Computed values

the aqueous cleavage of the Hf-O bond of Hf(OH)3-OHf(OH)3 (a cluster model of HfO2) by H2O2 (keeping its O-O bond), 3 further explicit waters, etchant at 1 mol/L, a path on which the metal first binds the new group by LC-ωPBE-D3(BJ)/SMD//B3LYP-D4 (remark: this method missed its lab check; the metal has fewer neighbors than in many solids, so may react far more easily than its film; the metal may hold too few waters; ωB97M-V's barriers on metals are below measured ones; forms with a further bridge, which can be much lower, were left out) → Gibbs energy barrier at 25 °C (largest rise from the reactants or any minimum reached first) 52.5 kJ/mol, log10 of the Eyring rate per bond in s⁻¹ (25 °C, 1 mol/L of etchant) 3.6